First-principles data

ordered Mg2PdGa0.5Al0.5 (space group P-6m2)
functional: PBEsol
density of states within about 0.2 eV of the Fermi level: 0.322 states/eV per atom
shear modulus (Hill average): 43.18 GPa
Young's modulus (Hill average): 110.0 GPa
elastic constant C11: 153.6 GPa
elastic constant C12: 75.89 GPa
elastic constant C13: 42.61 GPa

Al4 Au1 Ba2 Pt1, thin (010)-oriented layer, ~8 Å thick, indexed on the ordered crystal's axes, outermost Al replaced by Ga
functional: r²SCAN
work function: 3.66 eV

Hf1 Pd1 Ta1 Ti1 (space group P4mm), (110) face, 4.6 Å thick film
functional: PBEsol
density of states within about 0.2 eV of the Fermi level: 1.334 states/eV per atom

Al5 As3 Se3 (space group Pm), neutral As self-interstitial, 33-atom cell, chemical potentials of the pure elements
functional: PBEsol
defect formation energy: 1.82 eV

Cs1 I3 V1 (space group P63/mmc), neutral vanadium monovacancy, supercell size: 30 atoms
functional: r²SCAN
remark: not the ground state
calculated gap between filled and empty levels: 0.207 eV

As2 S4 Sr1 (space group P1)
functional: r²SCAN
lattice constant a: 5.659 Å
lattice constant b: 5.951 Å
lattice constant c: 5.954 Å
density: 3.286 g/cm³
mean distance to the nearest neighbour: 2.325 Å
mean distance from S to its nearest neighbour: 2.245 Å

Mo1 N2 Na4 O2 (space group P-1), Cl atom occupying an O lattice site (4-fold site), 1 in every 8 substituted
functional: r2SCAN+D3(BJ)-ATM
remark: doubtful
calculated widest gap near the Fermi level: 1.408 eV

C1 Cr2 O1 (space group Cmcm)
functional: PBEsol+DMFT
calculated band gap: 0.00 eV

TiNbMo2 (space group Fm-3m), (110) surface, 6.7 Å film
functional: r²SCAN
mean distance to the nearest neighbour: 2.729 Å
distance between the film's outermost nuclei: 4.479 Å
shortest distance between two atoms: 2.699 Å

Al1 Na1 P2 Se6, As atom occupying a P lattice site in a sheet, 25% As doping
functional: MS0
ionization energy: 6.45 eV

Ba2 Ir3 O9 (space group I23), Co atom occupying an Ir lattice site, 1 in every 6 substituted
functional: mTASK
density of states within about 0.4 eV of the Fermi level: 0.311 states/eV per atom
spin polarisation near the Fermi level: -21.92 %
net spin moment of the cell: 1.995 μB
largest spin moment on one atom: 1.034 μB

Al3 Cu2 (space group P-3m1)
functional: HSE06
density of states within about 0.4 eV of the Fermi level: 0.219 states/eV per atom